Task: estimate the r²SCAN result for ordered AgGa2.5Al2.5 [No. 12].
Answer: ρλ figure of merit along the worst transport axis 15.3 ×10⁻¹⁶ Ω m²